Calculated properties

When CuCdAlS3 [C2221] is calculated with r2SCAN, the ε<sub>∞</sub> (r2SCAN) is 5.94. We ran r2SCAN on Li<sub>2</sub>PbMgO<sub>4</sub> [Pmn2<sub>1</sub>, No. 31] and found that its ε<sub>∞</sub> (r2SCAN) is 3.69. We ran r2SCAN on CuZn2InSe4 [I-42m] and found that its ε<sub>∞</sub> (r2SCAN) is 8.03. We ran r2SCAN on Cu<sub>2</sub>CdGeS<sub>4</sub> [I-42m, No. 121] and found that its ε<sub>∞</sub> (r2SCAN) is 8.14. When K<sub>3</sub>AlO<sub>3</sub> [C2/m, No. 12] is calculated with r2SCAN, the ε<sub>∞</sub> (r2SCAN) is 2.60. We ran r2SCAN on MgInGaO<sub>4</sub> [R3m, No. 160] and found that its ε<sub>∞</sub> (r2SCAN) is 3.68. We ran r2SCAN on BaSr<sub>3</sub>Ti<sub>4</sub>O<sub>12</sub> [P4/mmm, No. 123] and found that its ε<sub>∞</sub> (r2SCAN) is 5.73. We ran r2SCAN on Nd<sub>3</sub>Cu<sub>3</sub>Sb<sub>4</sub> [I-43d, No. 220] and found that its ε<sub>∞</sub> (r2SCAN) is 23.41. We ran r2SCAN on sulvanite-type Cu<sub>3</sub>TaTe<sub>4</sub> and found that its ε<sub>∞</sub> (r2SCAN) is 8.43. When ZnAl<sub>10</sub>O<sub>16</sub> [R3m, No. 160] is calculated with r2SCAN, the ε<sub>∞</sub> (r2SCAN) is 3.04. We ran r2SCAN on Sr<sub>2</sub>Ti<sub>3</sub>O<sub>8</sub> [C2/m, No. 12] and found that its ε<sub>∞</sub> (r2SCAN) is 4.35. We ran r2SCAN on 10H-ZnS [P6<sub>3</sub>mc, No. 186] and found that its ε<sub>∞</sub> (r2SCAN) is 5.42. When ZnS (phase not stated) is measured, the electronic permittivity is 5. We ran r2SCAN on monoclinic As<sub>5</sub>NdO<sub>15</sub>Rb<sub>2</sub> [Cc, No. 9] and found that its ε<sub>∞</sub> (r2SCAN) is 2.81. When Te<sub>2</sub>O<sub>5</sub> [P2<sub>1</sub>, No. 4] is calculated with r2SCAN, the ε<sub>∞</sub> (r2SCAN) is 4.32. We ran r2SCAN on BaAg<sub>2</sub>SiS<sub>4</sub> [I222, No. 23] and found that its ε<sub>∞</sub> (r2SCAN) is 5.62. When LuOF [P2<sub>1</sub>/c, No. 14] is calculated with r2SCAN, the ε<sub>∞</sub> (r2SCAN) is 3.14. When BaAg<sub>2</sub>SnS<sub>4</sub> [I222, No. 23] is calculated with r2SCAN, the ε<sub>∞</sub> (r2SCAN) is 6.15. We ran r2SCAN on 2H-SiC and found that its ε<sub>∞</sub> (r2SCAN) is 6.59. As measured, it has an electronic permittivity of 6.51 (2H, in the basal plane). When SrSiO3 [Pm-3m] is calculated with r2SCAN, the ε<sub>∞</sub> (r2SCAN) is 3.67. We ran r2SCAN on calciotantite (CaTa<sub>4</sub>O<sub>11</sub>) and found that its ε<sub>∞</sub> (r2SCAN) is 4.74. We ran r2SCAN on Cd<sub>2</sub>Sn<sub>2</sub>AsP<sub>3</sub> [C2, No. 5] and found that its ε<sub>∞</sub> (r2SCAN) is 11.52. When Cu2SiSeS2 [Imm2] is calculated with r2SCAN, the ε<sub>∞</sub> (r2SCAN) is 8.68. When BaZrTe<sub>3</sub> [Pnma, No. 62] is calculated with r2SCAN, the ε<sub>∞</sub> (r2SCAN) is 14.74. We ran r2SCAN on SrCu<sub>2</sub>O<sub>2</sub> [I4<sub>1</sub>/amd, No. 141] and found that its ε<sub>∞</sub> (r2SCAN) is 5.53. We ran r2SCAN on Tl2WO4 [P-3m1] and found that its ε<sub>∞</sub> (r2SCAN) is 4.17. When spinel CdAl<sub>2</sub>S<sub>4</sub> is calculated with r2SCAN, the ε<sub>∞</sub> (r2SCAN) is 5.74. We ran r2SCAN on Rb<sub>6</sub>AlSb<sub>3</sub> [P2<sub>1</sub>/m, No. 11] and found that its ε<sub>∞</sub> (r2SCAN) is 6.10. When Al<sub>6</sub>Ge<sub>5</sub> [R-3c, No. 167] is calculated with r2SCAN, the ε<sub>∞</sub> (r2SCAN) is 27.41. We ran r2SCAN on AgAl3As2Te2 [Fmm2] and found that its ε<sub>∞</sub> (r2SCAN) is 8.65. We ran r2SCAN on orthorhombic perovskite ZnGeO<sub>3</sub> and found that its ε<sub>∞</sub> (r2SCAN) is 4.33. When BaGaAlO<sub>4</sub> [C2, No. 5] is calculated with r2SCAN, the ε<sub>∞</sub> (r2SCAN) is 3.03. When ScGaO<sub>3</sub> [P6<sub>3</sub>cm, No. 185] is calculated with r2SCAN, the ε<sub>∞</sub> (r2SCAN) is 4.17.